DFT results

Formula  System  Method  Remark  Result
amorphous In-Ga oxide (In:Ga = 1:1)  O atom (bonded to 3 In at 2.07 to 2.09 Å), defect-free, quenched sample 8  r²SCAN  such values missed their lab check; a learned potential made the glass  quadrupole coupling C_Q of ¹⁷O 5.27 MHz; field-gradient asymmetry η 0.34
amorphous In-Ga-Zn-O (In:Ga:Zn = 2:1:3)  O atom (bonded to 2 In and 2 Zn; 3.33 Å from the defect) at interstitial H (charge +1; as a hydroxyl; nearest metals Ga at 2.4 Å, In at 2.5 Å, Zn at 2.6 Å, Zn at 2.7 Å and In at 3.2 Å)  r²SCAN  such values missed their lab check; a learned potential made the glass; includes a lasting rearrangement of the glass  quadrupole coupling C_Q of ¹⁷O 1.57 MHz; field-gradient asymmetry η 0.78
amorphous In-Ga-Zn-O (In:Ga:Zn = 3:1:1)  O atom (bonded to 4 In at 2.16 to 2.35 Å), defect-free, melt-quenched sample 8  HSE06 on r2SCAN geometries  such values missed their lab check; a learned potential made the glass  quadrupole coupling C_Q of ¹⁷O 3.49 MHz
amorphous In-Ga-Zn oxide (In:Ga:Zn = 1:4:1)  O atom (bonded to 2 Ga and 1 Zn; 2.66 Å from the defect) at interstitial H (charge -1; as H on metal; nearest metals Ga at 1.7 Å, Zn at 1.9 Å, Ga at 2.5 Å, Ga at 2.6 Å and Ga at 3.2 Å)  HSE06 on r2SCAN geometries  such values missed their lab check; a learned potential made the glass; usually not the lowest form at this charge  quadrupole coupling C_Q of ¹⁷O 5.14 MHz